Calculated properties

According to TASK, interstitial B near the interface of amorphous SiO2 on amorphous InGaZnO4 (0.6 Å into the amorphous SiO2 from interface 2, bonded to 3 O at charge +3, bonded to 3 O at charge +1) (remark: one site in one model; a metastable level in HSE06; not converged with the cell's size; the same calculation in HSE06 missed its lab check) has a transition level above valence band of amorphous InGaZnO4 (+2/+1) of 1.18 eV.
At the HSE level, a C dangling bond (backed by three Si, a C adatom over a second-layer C) with added Cl near the interface of SiO2 on the polar faces of 4H-SiC (0.4 Å into the amorphous SiO2 from interface 1, the Si face, (0001), of 4H-SiC against SiO2) (remark: one site in one model; shallow levels aren't counted; a lower structure may be missing; the passivant also bonds to other atoms; the defect moves or rebonds away from this site) shows a stable charge with the Fermi level at the VBM of 4H-SiC of 2 e and a stable charge with the Fermi level at the CBM of 4H-SiC of 0.00 e.
According to ωB97X-D3(BJ), the addition channel of the gas-phase MoO2Br2 + HF reaction leading to MoO(OH)Br2F has a reaction entropy at 298 K and 1 bar of -134.2 J/(mol K) and a zero-point contribution to the reaction enthalpy of 8.4 kJ/mol.
According to r²SCAN, a Ga atom (bonded to 5 O; to 4 O without the defect; 3.70 Å from the defect) at interstitial H (charge -1; as H on metal; nearest metals Ga at 1.6 Å, Zn at 1.8 Å, Ga at 3.0 Å, Ga at 3.1 Å and Ga at 3.2 Å) in amorphous ternary oxide containing gallium and zinc in a mole ratio of 2 to 1 (remark: such values missed their lab check; a learned potential made the glass; usually not the lowest form at this charge; includes a lasting rearrangement of the glass) has a quadrupole coupling C_Q of ⁷¹Ga of 15.0 MHz and a field-gradient asymmetry η of 0.39.
According to r²SCAN, an O atom (bonded to 4 In; to 3 In without the defect; 3.74 Å from the defect) at interstitial H (charge +1; as a hydroxyl; nearest metals In at 2.4 Å, In at 2.6 Å, In at 2.7 Å, In at 2.9 Å and In at 3.0 Å) in am-In2O3 (remark: such values missed their lab check; a learned potential made the glass) has a quadrupole coupling C_Q of ¹⁷O of -3.81 MHz and a field-gradient asymmetry η of 0.71.
At the r²SCAN+rVV10 level, Ti_1 on Rh(100) (remark: this method missed its lab check on barriers; the program warned about an electronic state) shows a hopping diffusion barrier in the easiest direction of 0.715 eV and a barrier for exchange with a surface atom of 1.261 eV.
According to PBEsol ΔSCF on r²SCAN geometries, the Hf_La-Hf_La complex in hexagonal La2O3 (charge +2, on the O site with 4 La at 2.37 to 2.45 Å, atom: Hf with 6 O at 2.07 to 2.22 Å, part of the defect) (remark: such values missed their lab check, which had only other elements; the frozen core may make Hf's shifts 10 to 20% too large) has a core-level Hf 4f binding-energy shift (relative to Hf on La's site at charge +1) of 0.09 eV.
At the rev-vdW-DF2 level, the reaction Ti(CH3)Cp2* → TiCp2* + CH3* on Si/Ti-terminated C54-TiSi2(131) (axes a < b < c) (remark: this method puts whole depositions too far uphill; an adsorbate's ring lies on the surface, and has nearly left its metal) shows a reaction energy (each species adsorbed separately) of -0.69 eV.